r²SCAN predicts that missing O atom with 2 H atoms added, near the boundary of amorphous HfO2 on amorphous In2O3 (5.4 Å from interface 1 on the amorphous HfO2 side) (remark: one site in one model; one charge is only metastable; the passivant doesn't stay bonded at the defect; a nearby site is lower; a lower state of another sort isn't counted; the same calculation in HSE06 missed its lab check) has a +4/+2 trap level above the valence band edge of amorphous In2O3 of 1.71 eV.